DFT results

Task: estimate the MACE-MPA-0 (machine-learned potential) result for Ti6Al3C2N (space group Cm).
Answer: shear modulus (Hill average) 91.15 GPa, Young's modulus (Hill average) 224.9 GPa, highest zone-centre vibration of the computed cell 635.4 cm⁻¹, energy of mixing from Ti2AlN and Ti2AlC in the R3m structure -0.035 meV/atom, Poisson's ratio (Hill average) 0.234 and longitudinal speed of sound in a polycrystal 7.978 km/s

Task: estimate the SevenNet-l3i5 (machine-learned potential) result for B2Al2N3As (space group Pmm2) (remark: doubtful: it relaxed to a cell whose proportions differ from the given one's by over 8%).
Answer: shear modulus (Hill average) 56.58 GPa, Young's modulus (Hill average) 149.3 GPa, Poisson's ratio (Hill average) 0.320, longitudinal speed of sound in a polycrystal 7.383 km/s, transverse speed of sound in a polycrystal 3.802 km/s and elastic Debye temperature 584.3 K

Task: estimate the N12 result for Rb2AgAuTe2 (space group P-6m2).
Answer: shear modulus (Hill average) 14.12 GPa, Young's modulus (Hill average) 35.86 GPa, elastic constant C11 69.52 GPa, elastic constant C12 33.85 GPa, elastic constant C13 8.67 GPa and elastic constant C33 27.87 GPa

Task: estimate the PET-OMAD-S (machine-learned potential) result for Rh2CuGe (space group Fm-3m).
Answer: shear modulus (Hill average) 68.60 GPa, Young's modulus (Hill average) 185.4 GPa, elastic constant C11 263.3 GPa, elastic constant C12 180.1 GPa, elastic constant C44 95.91 GPa and Poisson's ratio (Hill average) 0.351

Task: estimate the PET-OMat-S (machine-learned potential) result for Ti3Mo3Sb2 (space group R32).
Answer: shear modulus (Hill average) 80.96 GPa, Young's modulus (Hill average) 208.8 GPa, elastic constant C11 274.2 GPa, elastic constant C12 114.3 GPa, elastic constant C13 112.2 GPa and elastic constant C33 264.2 GPa

Task: estimate the PET-OMAD-S (machine-learned potential) result for CsRbMg2P2 (space group P4mm).
Answer: shear modulus (Hill average) 17.07 GPa, Young's modulus (Hill average) 41.45 GPa, elastic constant C11 63.90 GPa, elastic constant C12 9.27 GPa, elastic constant C13 13.97 GPa and elastic constant C33 28.17 GPa

Q: What does MACE-MPA-0 (machine-learned potential) give for ZnSc2O (space group R3m)?
A: The shear modulus (Hill average) is 57.83 GPa, the Young's modulus (Hill average) is 148.2 GPa, the elastic constant C11 is 215.9 GPa, the elastic constant C12 is 91.45 GPa, the elastic constant C13 is 52.73 GPa and the elastic constant C33 is 195.6 GPa.

Q: What does MACE-MPA-0 (machine-learned potential) give for Ca3Zn2P4 (space group C2/m)?
A: The shear modulus (Hill average) is 36.23 GPa, the Young's modulus (Hill average) is 90.15 GPa, the highest zone-centre vibration of the computed cell is 367.0 cm⁻¹, the Poisson's ratio (Hill average) is 0.244, the longitudinal speed of sound in a polycrystal is 5.662 km/s and the transverse speed of sound in a polycrystal is 3.294 km/s.

Q: What does MACE-MPA-0 (machine-learned potential) give for MgCd2ZnO4 (space group Cm)?
A: The shear modulus (Hill average) is 29.18 GPa, the Young's modulus (Hill average) is 79.96 GPa, the Poisson's ratio (Hill average) is 0.370, the longitudinal speed of sound in a polycrystal is 5.105 km/s, the transverse speed of sound in a polycrystal is 2.317 km/s and the elastic Debye temperature is 319.2 K.

Q: What does SevenNet-0 (machine-learned potential) give for Ga4AsBi3 (space group P-43m)?
A: The shear modulus (Hill average) is 12.81 GPa, the Young's modulus (Hill average) is 34.59 GPa, the elastic constant C11 is 52.11 GPa, the elastic constant C12 is 31.41 GPa, the elastic constant C44 is 14.78 GPa and the Poisson's ratio (Hill average) is 0.349.

Q: What does PBEsol give for K3SbTe4 (space group I-43m)?
A: The shear modulus (Hill average) is 3.96 GPa, the Young's modulus (Hill average) is 10.80 GPa, the elastic constant C11 is 24.52 GPa, the elastic constant C12 is 7.36 GPa and the elastic constant C44 is 2.22 GPa.

Task: estimate the MACE-MPA-0 (machine-learned potential) result for BaPdAgZn (space group R3m).
Answer: shear modulus (Hill average) 17.20 GPa, Young's modulus (Hill average) 45.07 GPa, elastic constant C11 78.75 GPa, elastic constant C12 38.94 GPa, elastic constant C13 19.37 GPa and elastic constant C33 55.59 GPa

Task: estimate the PBEsol result for MgCu2SnSe3Te (space group Cm).
Answer: shear modulus (Hill average) 19.55 GPa, Young's modulus (Hill average) 52.64 GPa, Poisson's ratio (Hill average) 0.346, longitudinal speed of sound in a polycrystal 3.968 km/s, transverse speed of sound in a polycrystal 1.924 km/s and elastic Debye temperature 220.3 K

Q: What does HSE06 give for In2B2P3As (space group P-4m2)?
A: The shear modulus (Hill average) is 48.74 GPa, the Young's modulus (Hill average) is 125.7 GPa, the elastic constant C11 is 177.5 GPa, the elastic constant C12 is 41.19 GPa, the elastic constant C13 is 65.91 GPa and the elastic constant C33 is 200.9 GPa.

Q: What does PET-OMat-S (machine-learned potential) give for W2RuN (space group P-6m2)?
A: The shear modulus (Hill average) is 123.4 GPa, the Young's modulus (Hill average) is 326.5 GPa, the elastic constant C11 is 465.0 GPa, the elastic constant C12 is 218.4 GPa, the elastic constant C13 is 213.9 GPa and the elastic constant C33 is 552.6 GPa.

Task: estimate the optB88-vdW result for AuN2Te (space group P-1).
Answer: shear modulus (Hill average) 4.21 GPa, Young's modulus (Hill average) 11.18 GPa and Poisson's ratio (Hill average) 0.327

Task: estimate the MACE-MPA-0 (machine-learned potential) result for ZnHg3S2Se2 (space group C2).
Answer: shear modulus (Hill average) 15.84 GPa, Young's modulus (Hill average) 42.72 GPa, highest zone-centre vibration of the computed cell 252.1 cm⁻¹, energy of mixing from Hg2SSe and Zn2SSe in the I-42d structure 9.694 meV/atom, Poisson's ratio (Hill average) 0.348 and longitudinal speed of sound in a polycrystal 3.156 km/s

Task: estimate the PET-MAD-S 1.6 (machine-learned potential) result for Pd9AlIn2 (space group Immm).
Answer: shear modulus (Hill average) 48.50 GPa, Young's modulus (Hill average) 130.7 GPa, highest zone-centre vibration of the computed cell 236.1 cm⁻¹, energy of mixing from Pd3In and Pd3Al in the I4/mmm structure 1.369 meV/atom, Poisson's ratio (Hill average) 0.347 and longitudinal speed of sound in a polycrystal 4.378 km/s

Task: estimate the PET-OMat-S (machine-learned potential) result for Ni2AgGa2 (space group P-3m1).
Answer: shear modulus (Hill average) 30.15 GPa, Young's modulus (Hill average) 83.29 GPa, elastic constant C11 158.3 GPa, elastic constant C12 106.0 GPa, elastic constant C13 71.97 GPa and elastic constant C33 242.1 GPa

Task: estimate the PBEsol result for Mg3Te2S (space group Cc).
Answer: shear modulus (Hill average) 13.42 GPa, Young's modulus (Hill average) 36.40 GPa, highest zone-centre vibration of the computed cell 317.2 cm⁻¹, energy of mixing from MgTe and MgS in the F-43m structure 20.68 meV/atom, Poisson's ratio (Hill average) 0.356 and longitudinal speed of sound in a polycrystal 4.198 km/s

Task: estimate the PET-OMat-S (machine-learned potential) result for Eu2Ag6AlGa3 (space group P-6m2).
Answer: shear modulus (Hill average) 26.91 GPa, Young's modulus (Hill average) 70.71 GPa, elastic constant C11 94.74 GPa, elastic constant C12 47.91 GPa, elastic constant C13 42.49 GPa and elastic constant C33 116.0 GPa

Task: estimate the PET-OMAD-S (machine-learned potential) result for Cd3Hg3Se2Te2S2 (space group Cm).
Answer: shear modulus (Hill average) 13.65 GPa, Young's modulus (Hill average) 37.44 GPa, highest zone-centre vibration of the computed cell 266.5 cm⁻¹, energy of mixing from Cd3Hg3Se2Te4 and Cd3Hg3Se2S4 in the Cm structure 10.30 meV/atom, Poisson's ratio (Hill average) 0.371 and longitudinal speed of sound in a polycrystal 3.143 km/s

Task: estimate the MACE-MPA-0 (machine-learned potential) result for NbVSi (space group P4/nmm).
Answer: shear modulus (Hill average) 68.93 GPa, Young's modulus (Hill average) 178.8 GPa, elastic constant C11 191.9 GPa, elastic constant C12 165.5 GPa, elastic constant C13 77.07 GPa and elastic constant C33 302.1 GPa

Q: What does MACE-MPA-0 (machine-learned potential) give for YbNi4Zn (space group F-43m)?
A: The shear modulus (Hill average) is 58.03 GPa, the Young's modulus (Hill average) is 150.5 GPa, the elastic constant C11 is 187.9 GPa, the elastic constant C12 is 90.83 GPa, the elastic constant C44 is 65.38 GPa and the Poisson's ratio (Hill average) is 0.296.

Task: estimate the PBEsol result for TaCu2Al (space group P4/mmm).
Answer: shear modulus (Hill average) 71.30 GPa, Young's modulus (Hill average) 187.5 GPa, elastic constant C11 225.9 GPa, elastic constant C12 146.4 GPa, elastic constant C13 143.6 GPa and elastic constant C33 203.4 GPa

Task: estimate the MACE-MPA-0 (machine-learned potential) result for Y2NiSi (space group Amm2).
Answer: shear modulus (Hill average) 31.35 GPa, Young's modulus (Hill average) 82.08 GPa, Poisson's ratio (Hill average) 0.309, longitudinal speed of sound in a polycrystal 4.702 km/s, transverse speed of sound in a polycrystal 2.473 km/s and elastic Debye temperature 296.4 K

Task: estimate the PET-OMat-S+D3(BJ) (machine-learned potential) result for Sr5MgN2Sb2 (space group I4/mmm).
Answer: shear modulus (Hill average) 43.40 GPa, Young's modulus (Hill average) 102.0 GPa, highest zone-centre vibration of the computed cell 432.8 cm⁻¹, Poisson's ratio (Hill average) 0.175, longitudinal speed of sound in a polycrystal 4.780 km/s and transverse speed of sound in a polycrystal 3.001 km/s

Task: estimate the MACE-MPA-0 (machine-learned potential) result for TaHfV2N4 (space group Pmm2).
Answer: shear modulus (Hill average) 114.0 GPa, Young's modulus (Hill average) 303.7 GPa, Poisson's ratio (Hill average) 0.332, longitudinal speed of sound in a polycrystal 6.566 km/s, transverse speed of sound in a polycrystal 3.296 km/s and elastic Debye temperature 507.0 K

Task: estimate the SevenNet-l3i5 (machine-learned potential) result for NaHgBiF6 (space group P3).
Answer: shear modulus (Hill average) 23.20 GPa, Young's modulus (Hill average) 62.66 GPa, elastic constant C11 101.1 GPa, elastic constant C12 49.13 GPa, elastic constant C13 56.86 GPa and elastic constant C33 99.47 GPa

Q: What does SevenNet-0 (machine-learned potential) give for AgRuAu2 (space group I-4m2) (remark: doubtful: it relaxed to a cell whose proportions differ from the given one's by over 8%)?
A: The shear modulus (Hill average) is 22.17 GPa, the Young's modulus (Hill average) is 63.13 GPa, the elastic constant C11 is 150.7 GPa, the elastic constant C12 is 141.1 GPa, the elastic constant C13 is 124.9 GPa and the elastic constant C33 is 155.3 GPa.

Task: estimate the HSE06 result for Hf2NiSn3 (space group R-3m).
Answer: shear modulus (Hill average) 44.60 GPa, Young's modulus (Hill average) 118.2 GPa, elastic constant C11 158.5 GPa, elastic constant C12 82.56 GPa, elastic constant C13 70.85 GPa and elastic constant C33 271.4 GPa

Task: estimate the PET-OMat-S (machine-learned potential) result for GaAl4As3Sb2 (space group R3m).
Answer: shear modulus (Hill average) 33.59 GPa, Young's modulus (Hill average) 84.29 GPa, elastic constant C11 106.8 GPa, elastic constant C12 33.96 GPa, elastic constant C13 29.17 GPa and elastic constant C33 117.2 GPa